DFT results

* In4AgPd3Ba2 (100) in P-4m2, BaPdAgIn2 termination above BaPd2In2 and, on the other side, BaPd2In2 termination above BaPdAgIn2: r²SCAN avg. surface energy γs 0.74 J/m², mean direction-averaged surface stress (tensile positive) 0.5 N/m
* Pd4TiHf2As4 (001) in Pm, half a layer of As termination above Hf and, on the other side, half a layer of As termination above Pd, Pd, As and Ti: r²SCAN avg. surface energy γs 1.38 J/m², mean direction-averaged surface stress (tensile positive) 0.7 N/m
* ZrSc2N3 (011) in Immm, half a layer of Sc termination above N and Zr and, on the other side, half a layer of Sc termination above N and Sc: r²SCAN avg. surface energy γs 2.55 J/m², mean direction-averaged surface stress (tensile positive) 0.2 N/m
* Bi5AgBa8 (100) in I-4, half a layer of Ba termination above Bi and, on the other side, half a layer of Ba termination above AgBi: r2SCAN+rVV10 avg. surface energy γs 0.56 J/m², mean direction-averaged surface stress (tensile positive) 0.1 N/m